Simulation summary

aqueous [VCl2(OH)(H2O)3]⁺, octahedral, doublet by B3LYP-D4/C-PCM with no outer waters -> highest harmonic wavenumber 3793 cm-1
HfAl (space group Cmcm), off-stoichiometric, +0.2 at.% Hf by r2SCAN + transition-state theory with r2SCAN vibrations (remark: this method missed its lab check on diffusion in compounds; a lower path may exist) -> Arrhenius activation energy at 300 °C of the net-transport (not tracer) diffusivity of whole formula units (along a) 3.39 eV, log10 of the net-transport (not tracer) diffusivity of whole formula units in cm²/s at 100 °C (along a) -48.2, log10 of the net-transport (not tracer) diffusivity of whole formula units in cm²/s at 300 °C (along a) -32.2, log10 of the net-transport (not tracer) diffusivity of whole formula units in cm²/s at 400 °C (along a) -27.8, prefactor of the net-transport (not tracer) diffusivity of whole formula units (along a) 0.004 cm²/s, activation volume of the net-transport (not tracer) diffusivity of whole formula units (along a) 0.72 atomic volumes
bare monoclinic HfO2(-111), one impact of a neutral 35 eV Ar atom, incident along the normal, aimed at a point 0.1 Å from the highest atom, which is O, on a line that passes 0.10 Å from O at the top and 1.82 Å from Hf 0.9 Å below the top, slab at 0 K, depths below the host's highest atom, negative above it by r2SCAN molecular dynamics (remark: one trajectory, not a mean) -> kinetic energy of the slab (at 289.2 fs) 12.09 eV
non-crystalline TiO$_{2}$ with 4.1 surface OH groups per square nanometer, reaction O-H* + Ru(EtCp)(dmpd) → O-Ru(EtCp)* + Hdmpd (Ru(EtCp)(dmpd) = (2,4-dimethylpentadienyl)(ethylcyclopentadienyl)ruthenium), surface cell area 1.46 nm² by optB88-vdW//r2SCAN+rVV10 (remark: r2SCAN+rVV10 missed its lab check on barriers; a lower path may exist; one patch of a glass that a learned potential made) -> activation barrier (from the adsorbed state) 0.75 eV, transition-state energy (relative to the separated reactants) -0.92 eV
h-BN-like Al$_{0.67}$Sc$_{0.33}$N with 16.7% B substitution on the cation sublattice, layers constrained to be planar, on a wurtzite-phase (0001) template at -3% epitaxial strain, single quasirandom Al$_{24}$Sc$_{16}$B$_{8}$N$_{48}$ supercell by HSE06 on r2SCAN+rVV10 geometries (remark: not checked against measurements) -> highest filled level relative to the wurtzite film's (aligned at the anions) -0.06 eV, lowest empty level relative to the wurtzite film's (aligned at the anions) 0.05 eV
wurtzite AlN with La on 33.3% of the cation sites, stress-free, one quasi-random Al32La16N48 cell by HSE06 on r2SCAN+rVV10 geometries (remark: this method missed its lab check) -> computed band gap (counting any defect levels) 2.90 eV
the reaction Si3H8* → SiH3SiH2SiH2* + H* on Ni/Si-terminated NiSi(010) (axes b < a < c) by harmonic transition-state theory on rev-vdW-DF2 (remark: this method missed its lab check on barriers; an adsorbate has partly split; the barrier may be too low, as DFT didn't follow the whole path) -> log10 of the forward rate constant in s⁻¹ (200 °C) 11.1, log10 of the forward rate constant in s⁻¹ (300 °C) 11.6, log10 of the forward rate constant in s⁻¹ (400 °C) 11.9
am-InGaZnO$_{4}$, Ga atom (bonded to 4 O; 2.81 Å from the defect) at an O vacancy holding one H (charge -1; as H on metal; the missing O was bonded to 2 In and 1 Zn; nearest metals In at 2.0 Å, In at 2.1 Å, Zn at 2.4 Å, Ga at 2.8 Å and Ga at 2.9 Å) by r2SCAN meta-GGA (remark: not checked against measurements; a learned potential made the glass; metals trap two of the electrons, and in HSE06 such forms are almost never as stable as charge +1; without the cell's charged background, about 0.2 eV higher per unit of positive charge; with the core hole its sign may differ) -> initial-state Ga 1s binding-energy shift (relative to its element's mean in the defect-free film) 0.19 eV, initial-state Ga 1s binding-energy shift (relative to the same atom without the defect) -0.38 eV